Computed values

When negative charge carriers (e⁻) in CdGa$_4$Sb$_4$Se in No. 160 is calculated with HSE06 + spin-orbit coupling, the maximum power factor divided by relaxation time at 300 K with a Seebeck coefficient magnitude of at least 100 μV/K is 0.82 ×10¹⁰ W/(m K² s) and the maximum power factor divided by relaxation time at 600 K with a Seebeck coefficient magnitude of at least 100 μV/K is 29 ×10¹⁰ W/(m K² s).
We ran HSE06 + spin-orbit coupling on negative charge carriers (e⁻) in ZnInGaTe$_2$Se$_2$ in No. 1 and found that its peak thermoelectric power factor per relaxation time at 300 K is 3.9 ×10¹⁰ W/(m K² s), its peak thermoelectric power factor per relaxation time at 600 K is 15 ×10¹⁰ W/(m K² s) and its peak thermoelectric power factor per relaxation time at 900 K is 31 ×10¹⁰ W/(m K² s).
We ran r²SCAN + spin-orbit coupling on holes in Sr2Zn2O2SeS in P3m1 and found that its maximum power factor divided by relaxation time at 300 K with a Seebeck coefficient magnitude of at least 100 μV/K is 3.6 ×10¹⁰ W/(m K² s) and its maximum power factor divided by relaxation time at 600 K with a Seebeck coefficient magnitude of at least 100 μV/K is 9.7 ×10¹⁰ W/(m K² s).
When negative charge carriers (e⁻) in Nb$_2$Co$_2$GaSb in No. 122 is calculated with r²SCAN + spin-orbit coupling (remark: The undoped crystal's own electrons and holes change the coefficient by 10 μV/K or more up to 10¹⁹ per cm³ at 900 K, and the second set's often at heavier doping and lower temperature too. Those values hang on the gap, and on giving electrons and holes the same relaxation time. HSE06 gives these bands a gap of 1.22 eV), the peak thermoelectric power factor per relaxation time at 300 K is 22 ×10¹⁰ W/(m K² s), the peak thermoelectric power factor per relaxation time at 600 K is 52 ×10¹⁰ W/(m K² s) and the peak thermoelectric power factor per relaxation time at 900 K is 77 ×10¹⁰ W/(m K² s).
We ran r²SCAN + spin-orbit coupling on negative charge carriers (e⁻) in AgAl$_3$As$_2$Te$_2$ in No. 115 (remark: The undoped crystal's own electrons and holes change the coefficient by 10 μV/K or more up to 10¹⁸ per cm³ at 900 K, and the second set's often at heavier doping and lower temperature too. Those values hang on the gap, and on giving electrons and holes the same relaxation time. r2SCAN usually makes a gap too narrow. HSE06 gives these bands a gap of 1.46 eV) and found that its peak thermoelectric power factor per relaxation time at 300 K is 9.4 ×10¹⁰ W/(m K² s), its peak thermoelectric power factor per relaxation time at 600 K is 34 ×10¹⁰ W/(m K² s) and its peak thermoelectric power factor per relaxation time at 900 K is 66 ×10¹⁰ W/(m K² s).
When negative charge carriers (e⁻) in AuNb(PO$_4$)$_2$ in No. 12 is calculated with HSE06 + spin-orbit coupling, the maximum power factor divided by relaxation time at 300 K with a Seebeck coefficient magnitude of at least 100 μV/K is 6.3 ×10¹⁰ W/(m K² s).
We ran r²SCAN + spin-orbit coupling on negative charge carriers (e⁻) in HgCdOSe in No. 29 (remark: The undoped crystal's own electrons and holes change the coefficient by 10 μV/K or more up to 10¹⁸ per cm³ at 300 K, up to 10¹⁹ at 600 K and up to 10¹⁹ at 900 K, and the second set's often at heavier doping and lower temperature too. Those values hang on the overlap, and on giving electrons and holes the same relaxation time. r2SCAN can close a real gap. HSE06 gives these bands a gap of 0.16 eV) and found that its peak thermoelectric power factor per relaxation time at 300 K is 0.63 ×10¹⁰ W/(m K² s), its peak thermoelectric power factor per relaxation time at 600 K is 2.2 ×10¹⁰ W/(m K² s) and its peak thermoelectric power factor per relaxation time at 900 K is 4.5 ×10¹⁰ W/(m K² s).
When negative charge carriers (e⁻) in LaCuO$_2$ in No. 194 is calculated with r²SCAN + spin-orbit coupling, the peak thermoelectric power factor per relaxation time at 300 K is 20 ×10¹⁰ W/(m K² s), the peak thermoelectric power factor per relaxation time at 600 K is 47 ×10¹⁰ W/(m K² s) and the peak thermoelectric power factor per relaxation time at 900 K is 66 ×10¹⁰ W/(m K² s).